Computed values

Formula & Symmetry & Case & Theory & Result \\
\hline
AuBa$_2$Te$_2$F$_2$ & #115 & I on the Te site (ITe), 1 of 8 replaced & optB88-vdW & density of electronic states g(E) within roughly 0.4 eV on either side of the Fermi level 0.375 states/eV per atom \\
Pd$_3$Co$_5$ & #160 & Cu on the Co site (CuCo) (site 3 of 5), 20% Cu doping & r2SCAN & density of electronic states g(E) within roughly 0.4 eV on either side of the Fermi level 0.840 states/eV per atom; spin polarization around the Fermi energy -64.73 %; net μ$_{spin}$ per cell 8.5 μ_B; largest on-site spin moment 2.116 μ_B \\